Calculated properties

When Sb3AsTe6 in Cm is calculated with r²SCAN+rVV10, the bulk modulus is 30 GPa.